Mo2WNb2 (Fmm2) by r²SCAN -> unit cell dimension a 3.201 Å, unit cell dimension b 4.545 Å, lattice parameter c 22.79 Å, ρ 11.25 g/cm^3, mean nearest-neighbour (NN) spacing 2.736 Å, avg. distance from Mo to its 8 NNs 2.753 Å
M'-YTaO4 (P2/c), P substituting for O (4-fold site), 12.5% P by PBEsol -> unit cell dimension a 5.119 Å, unit cell dimension b 5.897 Å, lattice parameter c 5.867 Å, d_avg (doped site to nearest atom) 2.499 Å, atomic volume change ΔΩ/Ω_0 18.01 %
WTaO4 (Cmmm) by r²SCAN -> unit cell dimension a 7.015 Å, unit cell dimension b 7.055 Å, lattice parameter c 2.756 Å
ZnCd2Te3 (P3m1) by PBEsol -> unit cell dimension a 4.472 Å, lattice parameter c 11.01 Å, ρ 5.860 g/cm^3, mean nearest-neighbour (NN) spacing 2.712 Å, shortest interatomic distance d_min 2.625 Å
GeSi5 (P3m1), Sb-on-Ge substitution (Sb_Ge) (site 2 of 2), 1-in-6 replacement by PBE -> unit cell dimension a 3.902 Å, lattice parameter c 19.29 Å, avg. dopant–NN distance (4 neighbors) 2.591 Å, atomic volume change ΔΩ/Ω_0 1.470 %
TiScN2 (Pmmn) by PBE -> unit cell dimension a 3.081 Å, unit cell dimension b 4.380 Å, lattice parameter c 6.200 Å
TaSnSe4 (P-3m1) by PBE+D3(BJ) -> unit cell dimension a 3.646 Å, lattice parameter c 12.14 Å
SiPBr (Ima2), Te-on-Br substitution (Te_Br), 1-in-10 replacement by PBE+D3(BJ) -> unit cell dimension a 5.786 Å, unit cell dimension b 4.795 Å, lattice parameter c 11.36 Å, avg. dopant–NN distance (2 neighbors) 2.583 Å, atomic volume change ΔΩ/Ω_0 -0.691 %
SnPbSTe (R3m), Bi-on-Sn substitution (Bi_Sn), 1-in-7 replacement by PBEsol -> unit cell dimension a 4.332 Å, lattice parameter c 20.92 Å, avg. dopant–NN distance (6 neighbors) 3.009 Å, atomic volume change ΔΩ/Ω_0 0.403 %
Ga3AlP2As2 (Pm), Si substituting for Ga (site 3 of 3), under +1.6% of biaxial strain in the (001) plane (on the ordered crystal's own axes), 16.7% Si by PBE -> unit cell dimension a 5.703 Å, unit cell dimension b 4.040 Å, lattice parameter c 7.817 Å, avg. dopant–NN distance (4 neighbors) 2.350 Å, atomic volume change ΔΩ/Ω_0 -1.044 %
AlLu3O6 (R-3) by PBEsol -> unit cell dimension a 9.038 Å, lattice parameter c 10.40 Å, ρ 8.770 g/cm^3, mean nearest-neighbour (NN) spacing 2.007 Å, avg. distance from Al to its 6 NNs 1.945 Å
Pt3TeSe5 (P3m1) by r2SCAN+D3(BJ) -> unit cell dimension a 3.790 Å
ordered Sc0.75In0.25N (P2/c), Hg-on-In substitution (Hg_In), 1-in-4 replacement by r²SCAN -> unit cell dimension a 5.576 Å, unit cell dimension b 6.448 Å, lattice parameter c 5.601 Å, avg. dopant–NN distance (6 neighbors) 2.403 Å, atomic volume change ΔΩ/Ω_0 0.700 %
HfZr2CN2 (Imm2) by PBEsol -> unit cell dimension a 3.235 Å, unit cell dimension b 4.564 Å, lattice parameter c 9.723 Å, ρ 9.276 g/cm^3, mean nearest-neighbour (NN) spacing 2.274 Å, shortest interatomic distance d_min 2.256 Å
ordered Ge0.25Si0.75 (C2/m) by PBEsol -> unit cell dimension a 12.88 Å, unit cell dimension b 3.891 Å, lattice parameter c 6.731 Å
NaAuPb (Fmmm) by PBEsol -> unit cell dimension a 5.616 Å, unit cell dimension b 9.762 Å, lattice parameter c 10.52 Å, ρ 9.836 g/cm^3, mean nearest-neighbour (NN) spacing 2.962 Å, shortest interatomic distance d_min 2.808 Å